* Na2Li4Br3Cl3 [P3m1]: r2SCAN maximum electromechanical coupling coefficient k_t² 5.5 %, maximum longitudinal piezoelectric strain coefficient 16.1 pC/N, piezoelectric coefficient e33 along the direction of its maximum 0.30 C m⁻², largest thin-film transverse piezoelectric coefficient e31,f 0.33 C m⁻², maximum longitudinal piezoelectric voltage coefficient 303.5 mV m/N, largest ratio of the squared effective piezoelectric coefficient e31,f to the absolute permittivity 2.1 GPa
* ScOBr [Pmmn], gap: own, wavelength: 589, thickness: 500: r2SCAN+D4 with independent particles and r2SCAN+D4's gap, at long wavelengths index of refraction n(λ → ∞) at the independent-particle level 2.01, long-wavelength birefringence in the independent-particle approximation 0.194
* niobium oxytrichloride [#113]: HSE06 calculated band gap 4.11 eV
* K2TaMo5S6 [Pm]: r2SCAN+rVV10 volume 20.9 Å³/atom
* BaZnTh2N4 [#164]: r2SCAN+rVV10 wavenumber of the softest optical phonon 18 1/cm, maximum zone-center phonon frequency with LO-TO splitting 818 1/cm, total width of the hyperbolic bands 220 1/cm
* K4AgGaS4 [#23], temperature: 200: Boltzmann equation in PET-MAD, on a structure that the potential relaxed and DFT didn't fractional contribution of the wave-like channel to κph at T = 200 K from the BTE using a machine-learning potential (MLP) 26 %, 4ph share of the total scattering rate of heat-carrying phonons at 200 K (phonon BTE with an ML potential) 12 %, phonon mean free path at 50% cumulative lattice thermal conductivity at 200 K (BTE, machine-learning potential) 11.8 nm
* RbLiS [#129]: r2SCAN mass density 2.92 g/cc, decomposition energy (negative if stable) -29 meV/atom, crystal binding energy relative to isolated atoms 3.15 eV/atom
* B2 YbZn [Pm-3m]: r2SCAN mass density 8.89 g/cc, decomposition energy (negative if stable) -46 meV/atom, crystal binding energy relative to isolated atoms 2.11 eV/atom, total density of states (TDOS) at EF 0.87 per eV per atom
* CaMgZr2N4 [#166]: r2SCAN (remark: without LO-TO splitting) highest Γ-point phonon frequency 649 1/cm
* Ba8Zr3O14 [#13]: r2SCAN volume 17.9 Å³/atom
* trigonal indium sulfide: r2SCAN electron effective mass for density of states calculations 0.70 m₀, smallest principal value of the conduction-band effective mass tensor 0.28 m₀, electron effective mass in the heaviest direction 0.41 m₀, vertical energy gap from the conduction band edge to the next band up 3.17 eV, r2SCAN DOS effective mass of holes 6.02 m₀, minimum eigenvalue of the hole effective-mass tensor 0.41 m₀
* InAlSe3 [#160]: at 0 K, r2SCAN largest linear electro-optic coefficient at constant strain 6.27 pm/V, largest n³r at constant strain 78.9 pm/V, maximum clamped n³r/ε (ε along the applied field) 12.27 pm/V